When Si substituting for Hf at the 180° domain wall on (010) in ferroelectric orthorhombic (Pca2_1) Hf0.5Zr0.5O2 (with the tetragonal pattern reversed and the polar layers in register, which is locally Pbca, cations ordered in planes that alternate along c, at +1% biaxial strain across the polar axis, charge 0, defect at (0, 0, 0) of the non-polar parent's cell, one defect per 53 Å² of wall, wall moving with oxygen crossing the cation plane) is calculated with LDA on r2SCAN+rVV10 geometries (remark: not checked against measurements), the activation energy for motion of an equal area of pristine domain wall is 0.783 eV.
When Mg substituting for Hf at the 180° domain wall on (100) in ferroelectric orthorhombic (Pca2_1) Hf0.5Zr0.5O2 (tetragonal-reversed, polar-in-register wall, cations layered in alternating planes along c, charge -2, position (0, 0, 0) of the non-polar parent unit cell, one defect every 51 Å² of wall, wall advancing by O crossing the cation plane) is calculated with r2SCAN on r2SCAN+rVV10 geometries (remark: not checked against measurements), the activation energy for motion of an equal area of pristine domain wall is 0.105 eV.
We ran PBEsol on r2SCAN+rVV10 geometries on Zn_Al substitutional defect at the 180° DW on (10-10) in wz-AlN (zigzag IDB* wall, defect charge q = -1, A_wall = 185 Å² per defect, flat-wall switching path) (remark: not checked against measurements) and found that its activation energy for motion of an equal area of pristine domain wall is 5.594 eV.
When Al in place of Hf at the 180° domain wall on (010) in polar orthorhombic (Pca21) HfO2 (with the tetragonal pattern kept and the polar layers in register, at -2% biaxial strain across the polar axis, charge -1, defect at (0, 0, 0) of the non-polar parent's cell, one defect per 52 Å² of wall, wall moving with oxygen staying in its cation tetrahedron) is calculated with LDA on r2SCAN+rVV10 geometries (remark: not checked against measurements; may be far too low, as this method favours a form midway through the step), the activation energy for motion of an equal area of pristine domain wall is 0.064 eV.